MnVSr3O8 (space group R3m) | PBEsol | average electron effective mass: 1.80 m0
Zn2HgBeTe4 (space group C2) | LDA | average electron effective mass: 0.08 m0
W2SSeTe2 (space group P3m1), +1.5% isotropic strain within the (0001) plane | GLLB-SC | average electron effective mass: 0.55 m0
Nb4Cu2O11 (space group C2/m) | PBEsol (remark: doubtful) | average electron effective mass: 1.52 m0
Zr2N2ClBr (space group Pmm2) | PBE+D3(BJ) (remark: doubtful) | average electron effective mass: 0.49 m0
Zn2VAsO7 (space group C2/m), C2/m order with 100% unlike pairs | r2SCAN | average electron effective mass: 2.77 m0
AlYSi2O7 (space group C2) | PBEsol | average electron effective mass: 0.48 m0
AlScO3 (space group R3c), +2% uniaxial deformation along [1-100] | r2SCAN (remark: doubtful) | average electron effective mass: 5.30 m0
TaAlO4 (space group Cmc21), +6.75% [001]/[010] shear strain | r2SCAN (remark: doubtful) | average electron effective mass: 2.24 m0
cubic ZrO2, pressure: 3 GPa | PBE | average electron effective mass: 0.81 m0
Na6SbAsO8 (space group P23) | SCAN | average electron effective mass: 0.45 m0
ZnMgSSe (space group P3m1), same cell size and shape as CdZnSSe | PBE | average electron effective mass: 0.17 m0